First-principles data

| crystal | symmetry | case | method | result |
|---|---|---|---|---|
| Ni8SiGe7 | No. 6 | +2.4% biaxial strain in the (001) plane | GGA-PBEsol | maximum first-shell bond length around nickel 2.923 Å; strain along the (001) plane normal -2.747 % |
| MnP-type NiSi | - | +1% uniaxial strain along [010] | GGA-PBE | maximum first-shell bond length around nickel 2.702 Å; avg. transverse strain ε_T -0.414 % |
| orthorhombic NiGe | - | - | LDA | maximum first-shell bond length around nickel 2.761 Å |
| nickel chromium oxide NiCrO4 | No. 63 | +0.5% uniaxial strain along [100] | r²SCAN | maximum first-shell bond length around nickel 2.035 Å; avg. transverse strain ε_T -0.206 % |
| intermetallic TaMoCo4Ni2 | No. 38 | - | LDA | maximum first-shell bond length around nickel 2.612 Å |
| intermetallic PtNi3 | No. 12 | -1% uniaxial strain along [010] | GGA-PBE | maximum first-shell bond length around nickel 2.800 Å; avg. transverse strain ε_T 0.350 % |
| yttrium nickel carbide YNiC2 | No. 38 | -2% biaxial strain in the (001) plane | r²SCAN | maximum first-shell bond length around nickel 1.982 Å; strain along the (001) plane normal 1.465 % |
| MnCoNi2 | Pmmm | +1% biaxial strain in the (010) plane | GGA-PBEsol | maximum first-shell bond length around nickel 2.553 Å; strain along the (010) plane normal -1.053 % |